Formula  Symmetry  Theory  Pressure coefficient of the band gap dE_g/dP [meV/GPa]  Calculated ∂Eg/∂(ln V) [eV]  Calculated logarithmic volume derivative of the minimum direct bandgap [eV]  Bulk modulus [GPa]  measured
fluorite CdF2  Fm-3m  r²SCAN  32.7  -3.70  -2.37  113  bulk modulus = 105.4 GPa (fluorite, 295 K, adiabatic, ultrasonic pulse)